Simulation summary

hydroxylated monoclinic HfO2(-111), with 2.3 terminal OH and 2.3 bridging OH per nm², surface Hf atom (bonded to 6 O, and to Cl of the adsorbate; 1.6 Å below the adsorbate-free surface's top heavy atom; one of 3 alike) beside reacted Si2Cl6 (split into Cl5Si2 (on Hf and O) and Cl (on Hf)), coverage 0.76 per nm²; HSE06 ΔSCF on r2SCAN+rVV10 geometries (remark: its lab check passed, but had no case like this; other products may be lower; less sure for a transition metal in a compound); core-level Hf 4f7/2 binding-energy shift (relative to the substrate's own line): 0.23 eV
α-cristobalite SiO2(101) with 2.4 OSiMe3 and 2.4 OH per nm², Hf atom (bonded to 4 F, and to O of the surface) of intact adsorbed HfF4, coverage 0.61 per nm²; r2SCAN ΔSCF on r2SCAN+rVV10 geometries (remark: not checked against measurements; one of several forms of this termination; less sure for a transition metal in a compound); core-level Hf 4f7/2 binding-energy shift (relative to Hf bonded to 4 F in gaseous HfF4): -2.17 eV; initial-state part of the Hf 4f7/2 shift (relative to Hf bonded to 4 F in gaseous HfF4): -0.93 eV; final-state (screening) part of the Hf 4f7/2 shift (relative to Hf bonded to 4 F in gaseous HfF4): -1.24 eV
hydroxylated α-Al<sub>2</sub>O<sub>3</sub>(0001) surface with 15.3 bridging OH groups per nm², Hf atom (in Cl2HHfO; bonded to O and 2 Cl, and to 3 O of the surface) of the adsorbed product of the step O-HfCl3* + H2O → O-HfCl2(OH)* + HCl (earlier: HfCl4 binds at O-H and loses Cl as HCl), coverage 0.73 per nm²; r2SCAN ΔSCF on r2SCAN+rVV10 geometries (remark: not checked against measurements; the product may have lower forms; less sure for a transition metal in a compound); core-level Hf 4f7/2 binding-energy shift (relative to Hf bonded to 4 Cl in gaseous HfCl4): -3.36 eV; initial-state part of the Hf 4f7/2 shift (relative to Hf bonded to 4 Cl in gaseous HfCl4): -2.63 eV; final-state (screening) part of the Hf 4f7/2 shift (relative to Hf bonded to 4 Cl in gaseous HfCl4): -0.73 eV
Si(100)-(2×1) with one OH and one H coadsorbed on each dimer in a non-alternating arrangement along the row, Hf atom (bonded to 4 F, and to 2 O of the surface) of intact adsorbed HfF4, coverage 0.85 per nm²; r2SCAN ΔSCF on r2SCAN+rVV10 geometries (remark: not checked against measurements; less sure, as electrons probably drifted into a level that the hole pulls down; less sure for a transition metal in a compound); core-level Hf 4f7/2 binding-energy shift (relative to Hf bonded to 4 F in gaseous HfF4): -3.34 eV; final-state (screening) part of the Hf 4f7/2 shift (relative to Hf bonded to 4 F in gaseous HfF4): -1.87 eV